1. glassy lanthanum tantalum aluminum oxide (Ta/(La+Ta+Al) = 0.35, Al/(La+Ta+Al) = 0.25): r²SCAN+rVV10 (remark: a learned potential made the glass) density d 6.57 g/cm³
2. melt-quenched amorphous Mo-B-Ta-Co (17 at.% B, 17 at.% Ta and 11 at.% Co, balance Mo): DFT (r2SCAN) (remark: a learned potential made the glass) density d 10.8 g/cm³
3. glassy hafnium aluminum zirconium lutetium oxide (Al/(Hf+Al+Zr+Lu) = 0.16, Zr/(Hf+Al+Zr+Lu) = 0.12, Lu/(Hf+Al+Zr+Lu) = 0.06): r²SCAN+rVV10 (remark: a learned potential made the glass) volumetric mass density 8.179 g/cm³, Young's modulus 153.419 GPa, average coordination number of the cations 6.052, mean nearest-neighbour bond distance 2.077 angstrom, formation energy per atom -3.639 eV atom⁻¹
4. glassy Te-Ge-Sb (24 at.% Ge and 23 at.% Sb, balance Te): a learned potential volumetric mass density 5.797 g/cm³, total atomic number density 30.878 atoms/nm³, mean coordination number ⟨r⟩ 3.185
5. melt-quenched amorphous W-Y (36 at.% Y, balance W): DFT (r2SCAN) (remark: a learned potential made the glass) volumetric mass density 11.426 g/cm³, mean coordination 12.44, mean nearest-neighbour bond distance 3.123 angstrom, formation energy per atom 0.421 eV atom⁻¹
6. glassy SiAlON (21.4 at.% Si, 19 at.% Al, 36.4 at.% O and 23.3 at.% N): r²SCAN+rVV10 (remark: a learned potential made the glass) density d 2.95 g/cm³
7. amorphous Si59Zn22Al19 oxide: r²SCAN+rVV10 (remark: a learned potential made the glass) volumetric mass density 2.865 g/cm³, Young's modulus 73.513 GPa, average coordination number of the cations 4.040, mean nearest-neighbour bond distance 1.734 angstrom, formation energy per atom -2.762 eV atom⁻¹
8. melt-quenched amorphous Co-Fe-B (18 at.% Fe and 11 at.% B, balance Co): DFT (r2SCAN) (remark: a learned potential made the glass) volumetric mass density 8.363 g/cm³, mean coordination 12.415, mean nearest-neighbour bond distance 2.470 angstrom, formation energy per atom 0.046 eV atom⁻¹
9. amorphous Al68P26Si6 oxide: r²SCAN+rVV10 (remark: a learned potential made the glass) volumetric mass density 2.839 g/cm³, Young's modulus 101.101 GPa, average coordination number of the cations 4.318, mean nearest-neighbour bond distance 1.722 angstrom, formation energy per atom -2.968 eV atom⁻¹
10. glassy Se-Ge-Te (46 at.% Ge and 5 at.% Te, balance Se): r²SCAN+rVV10 (remark: a learned potential made the glass) density d 4.78 g/cm³
11. amorphous Sn43Ga39In18 oxide: r²SCAN+rVV10 (remark: a learned potential made the glass) volumetric mass density 6.254 g/cm³, Young's modulus 128.182 GPa, average coordination number of the cations 5.442, mean nearest-neighbour bond distance 2.031 angstrom, formation energy per atom -1.849 eV atom⁻¹
12. glassy silicon boron oxide (Si₀.₉₅B₀.₀₅O₁.₉₇₅): r²SCAN+rVV10 (remark: a learned potential made the glass) density d 2.24 g/cm³
13. glassy aluminum phosphorus silicon oxide (P/(Al+P+Si) = 0.25, Si/(Al+P+Si) = 0.14): r²SCAN+rVV10 (remark: a learned potential made the glass) density d 2.72 g/cm³
14. amorphous Ge41As20Sb8Te31: r²SCAN+rVV10 (remark: a learned potential made the glass) density d 5.42 g/cm³
15. amorphous Zn45In39W16 oxide: r²SCAN+rVV10 (remark: a learned potential made the glass) volumetric mass density 6.557 g/cm³, Young's modulus 86.256 GPa, average coordination number of the cations 5.021, mean nearest-neighbour bond distance 2.045 angstrom, formation energy per atom -1.820 eV atom⁻¹
16. glassy Se-As-Ge (17 at.% As and 10 at.% Ge, balance Se): r²SCAN+rVV10 (remark: a learned potential made the glass) density d 4.26 g/cm³